{"compound": "coincidence interface of Pnma NiSi(010) with two sheets of graphene", "system": "matched at 4:21 surface cells, rotated by 12.6°, graphene strained by 2.4% and 1%", "method": "rev-vdW-DF2", "remark": "not checked against measurements; an idealized interface; a lower structure may exist", "work of cleaving inside the NiSi, leaving its interfacial layer attached [J/m²]": 2.94}